Calculated properties

MgGa2Se4 (magnesium gallium selenide) [R-3m, No. 166] (at 300 K) was studied in r2SCAN+rVV10, where its 50% quantile of the κ_L-weighted phonon frequency distribution equals 55 cm-1 and its 90% quantile of the κ_L-weighted phonon frequency distribution equals 99 cm-1.

Within r2SCAN, Cu2MgO4 [R3m] (at 300 K) is found to have a 50% quantile of the κ_L-weighted phonon frequency distribution of 72 cm-1 and a 90% quantile of the κ_L-weighted phonon frequency distribution of 150 cm-1.